Calculated properties

Task: estimate the PET-OMat-S (machine-learned potential) result for FeGeAl (#107).
Answer: atomic volume 13.4 Å³ per atom

Q: What does DFT (PBEsol) give for AlNi2Cu5 (#12) (at 5 GPa)?
A: The computed band gap is 0.00 eV.

Task: estimate the r²SCAN+rVV10 result for Sr2Al2O5 (#71) (remark: doubtful: it includes the strain energy of another functional's geometry).
Answer: E_form -2.96 eV/atom

Q: What does PBEsol+DMFT give for MnFe3Si4 (#146)?
A: The maximum long-time d-shell magnetic moment in the paramagnetic phase is 0.547 Bohr magnetons, the max. d-shell μ_inst is 1.878 Bohr magnetons and the quasiparticle mass renormalization is 1.492.

Task: estimate the rev-vdW-DF2 result for Ge2Sb2Se5 (P-3m1) (+1% uniaxial strain along [1-100]).
Answer: unit-cell edge length a 4.036 Å, c-axis lattice parameter 32.59 Å, crystallographic density D_x 5.695 g/cm³, avg. NN distance r_NN 2.774 Å, shortest Ge nearest-neighbour distance 2.646 Å and maximum first-shell bond length around germanium 2.839 Å

Task: estimate the hybrid DFT (HSE06) result for Au2Al2S3Te (#5) (remark: doubtful: two programs disagree under PBEsol).
Answer: computed direct band gap 2.425 eV

Q: What does DFT (PBEsol) give for Hg3ZnTe4 (#38)?
A: The crystallographic density D_x is 7.439 g/cm³, the avg. NN distance r_NN is 2.731 Å, the unit-cell edge length a is 4.524 Å, the b-axis length is 9.061 Å, the c-axis lattice parameter is 12.82 Å and the average of the 4 shortest interatomic distances from the Te site is 2.776 Å.

Task: estimate the hybrid DFT (HSE06) result for Sc2MnAgC (#123) (remark: not the ground state).
Answer: electronic density of states near the Fermi level (within about 0.2 eV) 0.272 states/eV per atom, spin polarization near E_F 33.71 % and highest spin moment of any atom 3.243 Bohr magnetons